{"compound": "CoOPdSe", "space_group": "R3m, no. 160", "method": "r2SCAN", "DOS within ~0.2 eV of EF [states/eV per atom]": 0.454, "average Fermi velocity [10⁵ m/s]": 2.772}